First-principles data

## LiSbO2 (space group No. 15)
r2SCAN results
computed energy gap: 2.88 eV

## SrPdO3 (space group No. 62)
HSE06 results
computed energy gap: 2.50 eV

## CsPt3O6 (space group No. 63)
r2SCAN results
heat of formation: -0.78 eV per atom

## BaSrMgMoO6 (space group F-43m), (110) surface
r2SCAN results
ionization potential (IP): 5.69 eV

## Nb2Re(112) slab (space group No. 139)
r2SCAN results
vacuum work function: 3.56 eV

## CuTaO3 (space group No. 148)
r2SCAN results
ρ: 8.40 g cm⁻³
energy relative to competing phases: 146 meV per atom
cohesive energy Ec: 6.25 eV per atom

## YSb3Si4As16Te12 (space group P1)
r2SCAN results
heat of formation: -0.19 eV per atom

## Sr16AuTi6TaO32 (space group No. 123)
r2SCAN results
shear modulus G: 69 GPa
Young's modulus: 177 GPa